Crystal; Space group; Case; Theory; Remark; Result
ZrGeSiN4; Imma; -0.5% biaxial strain in the (001) plane; PBEsol; -; "E_strained − E_unstrained 0.735 meV per atom; half-trace of the in-plane stress tensor (compression negative) -2.168 GPa"
Pb3SnS4; C2/c; -1.5% uniaxial strain parallel to [001]; PBEsol; -; "E_strained − E_unstrained 1.070 meV per atom; uniaxial stress (tension positive) -0.833 GPa"
3R-WS2; -; uniaxial [1-100] strain of +1.5%, laterally clamped; SevenNet-l3i5+D3(BJ) (machine-learned potential); -; "E_strained − E_unstrained 2.440 meV per atom; uniaxial stress (tension positive) 2.957 GPa"
HfTi3C3Si; R3m; +0.5% uniaxial strain parallel to [0001]; PET-OMAD-S (machine-learned potential); -; "E_strained − E_unstrained 0.285 meV per atom; uniaxial stress (tension positive) 1.469 GPa"
FeNi7B4; Cmm2; under +3% shear between [001] and [010]; HSE06; doubtful; "E_strained − E_unstrained 2.613 meV per atom; τ 3.173 GPa"
LaLi3Al2; P6/mmm; uniaxial [11-20] strain of +1%, laterally clamped; r2SCAN; -; "E_strained − E_unstrained 0.034 meV per atom; uniaxial stress (tension positive) -0.013 GPa"
InBiS2; R-3m; (0001) in-plane biaxial strain of +0.8%; MACE-MPA-0 (machine-learned potential); -; "E_strained − E_unstrained 1.446 meV per atom; half-trace of the in-plane stress tensor (compression negative) 1.096 GPa"
Hg3Zn3SSe5; P3m1; (0001) in-plane biaxial strain of +2.4%; MACE-MPA-0 (machine-learned potential); -; "E_strained − E_unstrained 7.954 meV per atom; half-trace of the in-plane stress tensor (compression negative) 1.946 GPa"
ilmenite-type CuVO3; R-3; +4.5% uniaxial strain parallel to [0001]; BLYP; -; "E_strained − E_unstrained 7.090 meV per atom; uniaxial stress (tension positive) 5.399 GPa"
Cd3Hg2S3Te2; I-4m2; +1.2% uniaxial strain parallel to [001]; SevenNet-0 (machine-learned potential); -; "E_strained − E_unstrained 0.295 meV per atom; uniaxial stress (tension positive) 0.266 GPa"
ReSTe; F-43m; +1.5% uniaxial strain parallel to [110]; r2SCAN; -; "E_strained − E_unstrained 1.825 meV per atom; uniaxial stress (tension positive) 1.767 GPa"
SiP2O6F2; P-3; (0001) in-plane biaxial strain of +0.75%; rev-vdW-DF2; -; "E_strained − E_unstrained 0.345 meV per atom; half-trace of the in-plane stress tensor (compression negative) 0.976 GPa"
antiperovskite Sr3SnO; Pm-3m; under +4.5% shear between [110] and [001]; PBEsol; -; "E_strained − E_unstrained 6.876 meV per atom; τ 1.859 GPa"
Ag6Cu; C2/m; under +3.6% shear between [100] and [010]; PET-MAD-S 1.6 (machine-learned potential); -; "E_strained − E_unstrained 3.119 meV per atom; τ 1.680 GPa"
MgZn2O3; P3m1; +1.2% uniaxial strain along [11-20]; SevenNet-l3i5+D3(BJ) (machine-learned potential); -; "E_strained − E_unstrained 0.585 meV per atom; uniaxial stress (tension positive) 1.290 GPa"
Al2GaP2As; I4mm; (110) in-plane biaxial strain of +1%; GFN1-xTB (tight binding); -; "E_strained − E_unstrained 2.094 meV per atom; half-trace of the in-plane stress tensor (compression negative) 1.795 GPa"
Zn3Hg2S4Te; Imm2; (001) in-plane biaxial strain of -0.8%; r2SCAN; -; "E_strained − E_unstrained 0.669 meV per atom; half-trace of the in-plane stress tensor (compression negative) -0.528 GPa"
Mg2ZnHgSe4; Cm; -1% uniaxial strain parallel to [100]; r2SCAN; -; "E_strained − E_unstrained 0.582 meV per atom; uniaxial stress (tension positive) -0.668 GPa"
InGa2P2Sb; Imm2; (010) in-plane biaxial strain of +0.5%; PET-OMAD-S (machine-learned potential); -; "E_strained − E_unstrained 0.420 meV per atom; half-trace of the in-plane stress tensor (compression negative) 0.556 GPa"
Nb2MoO8; Cmm2; (001) in-plane biaxial strain of +1%; r2SCAN; doubtful: two programs disagree under PBEsol; E_strained − E_unstrained 3.914 meV per atom
HgGa4As4S; R3m; biaxially strained by +2.4% in the (10-10) plane, cell otherwise fixed; r2SCAN; -; "E_strained − E_unstrained 13.34 meV per atom; half-trace of the in-plane stress tensor (compression negative) 3.723 GPa"
Li2PbSnS2Se2; P2; biaxially strained by +1.5% in the (001) plane, cell otherwise fixed; r2SCAN; -; "E_strained − E_unstrained 1.985 meV per atom; half-trace of the in-plane stress tensor (compression negative) 0.989 GPa"
V2PdSi2; P4/mbm; -0.75% biaxial strain in the (001) plane; PET-OMat-S (machine-learned potential); -; "E_strained − E_unstrained 1.088 meV per atom; half-trace of the in-plane stress tensor (compression negative) -1.712 GPa"
CrAu5; Cmmm; uniaxial [010] strain of -3.6%, laterally clamped; PBEsol; doubtful; E_strained − E_unstrained 14.15 meV per atom
Cu2CdSnSeTe3; Cm; uniaxial [100] strain of -3%, laterally clamped; r2SCAN; -; "E_strained − E_unstrained 7.304 meV per atom; uniaxial stress (tension positive) -2.691 GPa"
Fe4Pd3Ni; I4/mmm; (001) in-plane biaxial strain of +0.8%; EAM (force field); -; "E_strained − E_unstrained 0.435 meV per atom; half-trace of the in-plane stress tensor (compression negative) 0.618 GPa"
Ru2Al3; I4/mmm; (001) in-plane biaxial strain of -1%; PET-OMAD-S (machine-learned potential); -; "E_strained − E_unstrained 2.637 meV per atom; half-trace of the in-plane stress tensor (compression negative) -3.170 GPa"
Mg2C3; Pnnm; biaxially strained by +2% in the (001) plane, cell otherwise fixed; PET-OMat-S (machine-learned potential); -; "E_strained − E_unstrained 7.374 meV per atom; half-trace of the in-plane stress tensor (compression negative) 4.472 GPa"
FeCoNi2B4; Pm; +3% uniaxial strain along [100], other dimensions held; MACE-MPA-0 (machine-learned potential); -; "E_strained − E_unstrained 8.842 meV per atom; uniaxial stress (tension positive) 11.27 GPa"
P; R-3m; -1.2% uniaxial strain parallel to [0001]; vdW-DF2; -; "E_strained − E_unstrained 0.293 meV per atom; uniaxial stress (tension positive) -0.233 GPa"
Sc3CoRh2Pt6; C2/m; (001) in-plane biaxial strain of -2.4%; PET-OMat-S (machine-learned potential); -; "E_strained − E_unstrained 23.00 meV per atom; half-trace of the in-plane stress tensor (compression negative) -10.54 GPa"
TlHBr2; I4/mcm; +4.5% shear strain between [110] and [001]; PET-OMat-S (machine-learned potential); -; "E_strained − E_unstrained 0.878 meV per atom; τ 0.205 GPa"